First-principles data

* Sr3WO6 in R-3, Li on Sr's site: HSE06 (+/0) CTL above the VBM 0.89 eV, (+/0) CTL below the CBM 3.84 eV, (0/−) CTL above the VBM 1.21 eV, (0/−) CTL below the CBM 3.53 eV
* GdYTi2O7 in Fd-3m, statistically disordered mixed crystal: r2SCAN mixing energy 0.1 meV per atom, interaction parameter Ω 0.002 eV per shared site, total spin moment per atom 0.00 Bohr magnetons per atom, ρ_calc 5.79 g/cm^3, excess volume relative to Vegard's law 0.0 %
* rock-salt LaSe in Fm-3m, neutral La vacancy (V_La), at the La-rich extreme: r²SCAN+rVV10 ΔEf 2.2 eV
* 4H-SnSe2, (0001) surface plane, outermost layer Se, subsurface Sn, from the bulk band edges: HSE06 E_vac − E_VBM 6.4 eV
* InP, P-vacancy-assisted migration of P-site S, q=0: r2SCAN energy barrier for three-dimensional migration 2.12 eV, energy of the highest-lying transition state in which the impurity atom moves 1.66 eV
* NdNi4Cd in F-43m, (311) surface plane, outermost layer Ni, subsurface Nd and, on the other side, outermost layer Cd, subsurface 3 Ni: r2SCAN mean surface energy γ 1.63 J/m2, isotropic part of the mean tensile surface stress 1.9 N/m
* Ba2TmCu3O6 in P4/mmm, (102) surface plane, outermost layer O (out of CuO), subsurface Tm: r2SCAN workfunction 4.4 eV
* SnB2O3F2 in P31m, F vacancy (V_F): r²SCAN+rVV10 with HSE06 band edges (remark: further charges may be stable) ZPL (h⁺ capture at q = -1) 3.85 eV, E_rel (h⁺ capture at q = -1) 1.55 eV, average phonon energy ⟨ħω⟩ for hole trapping at a defect of charge -1 60 meV, classical barrier for nonradiative hole capture in charge state -1 0.85 eV, photoluminescence peak energy for radiative recombination of a valence-band hole with the defect in charge state -1 2.30 eV, emission FWHM at 300 K for hole capture in charge state -1 0.79 eV
* Al4SnSe7 in Pc, Se-on-Al antisite (Se_Al), crystallographic site 2a located at 0, 0.06, 0: r²SCAN+rVV10 with HSE06 band edges (−/3−) CTL above the VBM 2.07 eV, (−/3−) CTL below the CBM 1.14 eV
* wurtzite-stannite Cu2MgSiSe4, (120) surface plane, outermost layer CuSe, subsurface MgSe and Se: r2SCAN calculated surface bandgap Eg 1.34 eV
* Th2Pd2In in P4/mbm, (110) surface, ending in Pd over Th2Pd2: r2SCAN workfunction 4.0 eV
* ZnGaAlO4 in Imma, O vacancy (V_O), 8i site at (0.23, 0.25, 0.02), under the growth conditions most favorable for the defect: r²SCAN with HSE06 band edges (remark: further charges may be stable) ΔHf (EF = E_VBM + Eg/2) 1.28 eV
* Ti1.167V3.833Te4 in I4/m, statistically disordered mixed crystal: r2SCAN (remark: The cell didn't keep the structure that is given, since the atoms of one kind of site moved 0.19 Å together and it was strained by 4%, so its values are those of a distorted form) average Ti–Ti bond length 2.95 angstrom, average Ti–V bond length 2.87 angstrom, average Ti–Te bond length 2.85 angstrom, average V–V bond length 2.79 angstrom, average V–Te bond length 2.84 angstrom
* WO3 in P4/nmm, (101) surface, ending in half a plane of O over O, from the bulk band edges: HSE06 EA 7.8 eV; vs experimental value: WO3 (P21/c): electron affinity = 6.4 eV
* monoclinic HfO2, substitutional Cu on the Hf site (Cu_Hf): HSE06 emission FWHM at 300 K for hole capture in charge state -3 0.71 eV
* TaNiAs in Pnma, neutral Ta vacancy (V_Ta), at the Ta-rich extreme: r2SCAN ΔEf 0.7 eV